Calculated properties

According to transition-state theory on rev-vdW-DF2//r²SCAN+rVV10, the reaction [C6H6N]* + Hf(MeCp)2Me(OMe) → Me* + [C6H6N]Hf(MeCp)2(OMe) (Hf(MeCp)2Me(OMe) = methoxo(methyl)bis(methylcyclopentadienyl)hafnium) at a full inhibitor layer of aniline (bound by aniline → C6H6N* + ½ H2; 5.4 per nm²), less one molecule per cell, on Cu(111) (clean surface) (surface cell area 1.48 nm², p = 10 Pa) (remark: not checked against measurements; a surface atom is drawn up, over an unknown barrier; from a constrained structure, not a true saddle; the separated products may be too high; the top may be a constrained point on the way into the layer; with estimated vibrations) has a log10 of the net rate per site in s⁻¹, ignoring competing reactions (150 °C) of -23.6, a log10 of the net rate per site in s⁻¹, ignoring competing reactions (250 °C) of -19.7 and a log10 of the net rate per site in s⁻¹, ignoring competing reactions (350 °C) of -17.1. According to transition-state theory on ωB97M-V//r²SCAN+rVV10, tetrakis(dimethylamido)hafnium adsorbed on a full inhibitor layer of pinacolborane (bound by HBpin + H* → BC6H12O2* + H2; 3.3 per nm²), less one molecule per cell, on amorphous HfO2 with 6.7 OH per 100 Å² of surface (slab cell with a surface area of 1.19 nm²) (remark: not checked against measurements; one patch of a glass that a learned potential made; with estimated vibrations) has a Arrhenius activation energy of molecular desorption (250 °C) of 0.96 eV, a log10 of the rate constant of molecular desorption in s⁻¹ (150 °C) of 7.6, a log10 of the rate constant of molecular desorption in s⁻¹ (250 °C) of 9.8 and a log10 of the rate constant of molecular desorption in s⁻¹ (350 °C) of 11.3. According to r²SCAN+rVV10, the reaction Ru(acac)3 → Ru(acac)2* + acac* (Ru(acac)3 = tris(acetylacetonato)ruthenium) at a full inhibitor layer of aniline (bound by aniline → C6H6N* + ½ H2; 1.9 per nm²) on Ru(0001) (clean surface) (slab cell with a surface area of 1.57 nm²) (remark: not checked against measurements; an unconfirmed saddle) has a transition-state energy (relative to the separated reactants) of 0.23 eV, an activation barrier (from the adsorbed state) of 1.29 eV and a shift of the transition-state energy by the inhibitor (inhibited less uninhibited surface, each at its best site) of 4.23 eV. At the transition-state theory on optB88-vdW//r²SCAN+rVV10 level, bis(acetylacetonato)dioxomolybdenum adsorbed on bare TiN(100) (1.78 nm² cell) (remark: not checked against measurements; crowded by its periodic images; the adsorbed molecule has a nearly broken bond) shows a Arrhenius activation energy of molecular desorption (250 °C) of 5.01 eV, a log10 of the rate constant of molecular desorption in s⁻¹ (150 °C) of -37.9, a log10 of the rate constant of molecular desorption in s⁻¹ (250 °C) of -26.5, a log10 of the rate constant of molecular desorption in s⁻¹ (350 °C) of -18.7 and a log10 of the rate constant of molecular desorption in s⁻¹ (450 °C) of -13.2. At the r²SCAN+rVV10 level, the reaction Mo(CO)6 → Mo(CO)5* + CO* on tungsten (110) surface with an ordered (2×1) oxygen adlayer in three-fold hollows at half-monolayer coverage (slab cell with a surface area of 1.13 nm²) shows a Mo-C distance at the transition state (a bond that the reaction breaks) of 2.79 Å, a lower bound on the transition state's imaginary frequency of 28 cm-1 and a zero-point correction to the transition-state energy (relative to the separated reactants) of -0.01 eV. At the transition-state theory on optB88-vdW//r²SCAN+rVV10 level, the reaction Ru(EtCp)2 → C14H17Ru* + H* (by C-H scission; Ru(EtCp)2 = bis(ethylcyclopentadienyl)ruthenium) at a full inhibitor layer of aniline (bound by aniline + OH* → C6H6N* + H2O; 2.7 per nm²), less one molecule per cell, on a-MoO3 with 4.1 OH/nm² (Mo native oxide model) (surface cell area 1.46 nm², p = 10 Pa) (remark: not checked against measurements; a structure isn't fully relaxed; from a constrained structure, not a true saddle; its electronic state is in doubt; one patch of a glass that a learned potential made; the product can fall back, so it assumes a further step that takes 1 s; with estimated vibrations) shows a log10 of the net rate per site in s⁻¹, ignoring competing reactions (150 °C) of -9.2, a log10 of the net rate per site in s⁻¹, ignoring competing reactions (250 °C) of -10.0 and a log10 of the net rate per site in s⁻¹, ignoring competing reactions (350 °C) of -10.6. At the optB88-vdW//r²SCAN+rVV10 level, H2 adsorbed on amorphous SiO2 with 4.1 OH per nm², carrying the product of O-H* + Ru(cymene)(chd) → O-Ru(cymene)(chd·H)* (1.45 nm² cell) (remark: not checked against measurements; one patch of a glass that a learned potential made; the precursor's own reaction is doubtful; the slab has a lower form) shows a molecular adsorption energy (negative if bound) of -0.20 eV.